DFT results

1. TaSbCl (No. 156): r²SCAN (remark: doubtful: it includes the strain energy of another functional's geometry) E$_{form}$ -0.44 eV per atom